Calculated properties

CdTl₄Sb₄Te in R3m, cell parameters taken from CdTl₄Sb₄Se by r²SCAN => min. optical phonon freq. at Γ (imag. as negative) 17.28 cm⁻¹
LaSb₂O₄I in P4/mmm by r²SCAN => min. optical phonon freq. at Γ (imag. as negative) -37.20 cm⁻¹
Pd₃Si₂ in R3̄m by HSE => min. optical phonon freq. at Γ (imag. as negative) 59.31 cm⁻¹
MgTiRuIr in F-43m, +1% biaxial strain in the (111) plane by PET-MAD-S 1.6 (machine-learned potential) => min. optical phonon freq. at Γ (imag. as negative) 166.7 cm⁻¹